Q: What does rev-vdW-DF2 give for the reaction Rh(CH2CHCHCH2)(Cp)* → Rh(cyclo[CCHCHCHCH])(CH2CHCHCH2)* + H* on Rh(111) precovered with 1.9 (Cp) per nm² (in-plane cell area 1.57 nm²) (remark: this method missed its lab check on clean surfaces' barriers; an adsorbate's ring lies on the surface, and has nearly left its metal; an adsorbed state may be short-lived)?
A: The transition-state energy relative to the adsorbed reactant is 0.51 eV.

Q: What does optB88-vdW//rev-vdW-DF2 give for the reaction Si2Cl6* → 2 SiCl3* on Ni-terminated δ-Ni2Si(100) (axes b < a < c) precovered with 3.8 Cl per nm² (in-plane cell area 1.05 nm²) (remark: the same calculation in rev-vdW-DF2 missed its lab check on clean surfaces' barriers; the layer rearranges into a higher form than its reference, and a lower one may exist; the barrier may be too high, as the path starts above the reactants' lowest state; the surface itself rearranges; only an estimate, as no saddle converged)?
A: The transition-state energy relative to the adsorbed reactant is 0.60 eV.